Simulation summary

formula	method	remark	ΔG_rxn at 700 K and 1 bar [kJ/mol]
gas-phase reaction SrCp2 + NH3 → SrCp(NH2) + CpH	ωB97M-V//PBE0-D3(BJ)	not checked against measurements	120